Computed values

| Formula | Space group | Case | Theory | Remark | Result |
|---|---|---|---|---|---|
| Zr<sub>2</sub>Ru<sub>3</sub>NiSi<sub>2</sub>Ge | Amm2 | - | PBEsol+DMFT | - | long-time d-shell moment in the paramagnet (maximum over sites) 0.131 μ_B; largest instantaneous d-electron local moment 1.471 μ_B; QP mass enhancement 1.154 |
| Hf<sub>2</sub>VS<sub>4</sub>Te<sub>2</sub> | C2/m | atomically thin sheet, 2 layers | HISS | - | highest spin magnetic moment among all atomic sites 1.835 μ_B |
| Sr<sub>3</sub>In<sub>2</sub>As<sub>4</sub> | C2/m | - | r²SCAN | - | atomic volume 31 Å³ per atom |
| epsilon-InSe | - | point defect Cd<sub>In</sub> (site 2 of 2), 1 in 16 | HSE06+D3(BJ) | doubtful: it includes the strain energy of another functional's geometry | energy of substitution 1.1 eV |
| (010) TiCoAl surface | Cmcm | 10.4 Å film | HSE06 | - | work function 4.4 eV |
| La<sub>6</sub>Sn<sub>2</sub>NO | Fm-3m | point defect F<sub>O</sub>, 1 in 4 | r²SCAN | - | DOS within ~0.4 eV of E<sub>F</sub> 0.803 states/eV per atom |
| (001) TaNbGe surface | Pnma | 12.7 Å film | HSE03 | - | calculated bandgap 0.0 eV |
| InSbSSe2 | - | neutral In vacancy in a sheet, 35-atom cell | r²SCAN | doubtful: the cells may differ in a second way, such as a distortion that only some of them made, so their differences needn't come from the stated change | work function 5.6 eV |